According to DFT (PBEsol), CrCaNaF6 in P6_322, no. 182 has a density of 3.13 g/cm³.